Simulation summary

| crystal | system | method | remark | result |
|---|---|---|---|---|
| low-density a-InGaZnO$_4$ model with ρ = 4.75 g·cm⁻³ | O atom (bonded to 1 In, 1 Ga and 1 Zn; 3.29 Å from the defect) at an O vacancy (charge 0; the missing O was bonded to 2 In and 1 Ga; nearest metals In at 1.5 Å, Ga at 1.7 Å, Zn at 2.5 Å, In at 2.7 Å and Ga at 3.0 Å) | HSE06 on r2SCAN geometries | such values missed their lab check; a learned potential made the glass; includes a lasting rearrangement of the glass | ¹⁷O quadrupole coupling C_Q (eQV_zz/h) 5.24 MHz |
| amorphous multicomponent oxide with In, Ga and Zn cations in a mole ratio of 2:1:3 | O atom (bonded to 1 In and 3 Zn at 1.92 to 2.13 Å), no defects, quench #3 | LAK on r2SCAN geometries | such values missed their lab check; a learned potential made the glass | ¹⁷O quadrupole coupling C_Q (eQV_zz/h) -1.50 MHz |
| amorphous In-Ga oxide (In:Ga = 1:2) | O atom (bonded to 3 In at 2.10 to 2.16 Å), defect-free, quenched sample 5 | LAK on r2SCAN geometries | such values missed their lab check; a learned potential made the glass | ¹⁷O quadrupole coupling C_Q (eQV_zz/h) 4.84 MHz |
| amorphous Ga-Zn oxide (Ga:Zn = 1:5) | O atom (bonded to 1 Ga and 3 Zn; 2.82 Å from the defect) at interstitial H (charge -1; as H on metal; nearest metals Zn at 1.6 Å, Zn at 1.7 Å, Zn at 2.5 Å, Zn at 3.0 Å and Ga at 3.0 Å) | r²SCAN | such values missed their lab check; a learned potential made the glass; usually not the lowest form at this charge; includes a lasting rearrangement of the glass | ¹⁷O quadrupole coupling C_Q (eQV_zz/h) 2.81 MHz; EFG asymmetry parameter η 0.52 |
| In-Zn-O in the amorphous phase (In:Zn at. ratio 5:1) | O atom (bonded to 3 In and 1 Zn; 3.31 Å from the defect) at an O vacancy with one H 2.1 Å away (charge -1; as H on metal; the missing O was bonded to 3 In; the metals nearest to the vacant site are In at 1.7 Å, In at 1.8 Å, In at 2.2 Å, In at 3.6 Å and In at 3.9 Å) | r²SCAN | such values missed their lab check; a learned potential made the glass; the structure isn't a minimum in HSE06; metals trap two of the electrons, and in HSE06 such forms are almost never as stable as charge +1 | ¹⁷O quadrupole coupling C_Q (eQV_zz/h) -2.41 MHz; EFG asymmetry parameter η 0.85 |
| Ga-Zn-O in the amorphous phase (Ga:Zn at. ratio 1:2) | O atom (bonded to 1 Ga and 2 Zn; 2.72 Å from the defect) at interstitial H (charge +1; as a hydroxyl; nearest metals Ga at 2.3 Å, Zn at 2.4 Å, Ga at 2.4 Å, Ga at 2.6 Å and Zn at 2.7 Å) | LAK on r2SCAN geometries | such values missed their lab check; a learned potential made the glass | ¹⁷O quadrupole coupling C_Q (eQV_zz/h) 3.04 MHz |
| amorphous multicomponent oxide with In, Ga and Zn cations in a mole ratio of 2:3:1 | O atom (bonded to 2 In and 1 Zn; 2.97 Å from the defect) at an O vacancy (charge 0; the missing O was bonded to 2 Ga and 1 Zn; nearest metals Ga at 0.9 Å, Ga at 2.0 Å, Zn at 2.2 Å, Zn at 2.9 Å and Ga at 3.2 Å) | LAK on r2SCAN geometries | such values missed their lab check; a learned potential made the glass; includes a lasting rearrangement of the glass | ¹⁷O quadrupole coupling C_Q (eQV_zz/h) 5.55 MHz |
| amorphous multicomponent oxide with In, Ga and Zn cations in a mole ratio of 1:2:1 | O atom (bonded to 1 In and 2 Ga; 2.63 Å from the defect) at an O vacancy (charge 0; the missing O was bonded to 1 In and 3 Ga; nearest metals Ga at 1.4 Å, In at 2.0 Å, Ga at 2.3 Å, Ga at 2.6 Å and Ga at 3.5 Å) | HSE06 on r2SCAN geometries | such values missed their lab check; a learned potential made the glass | ¹⁷O quadrupole coupling C_Q (eQV_zz/h) -4.65 MHz |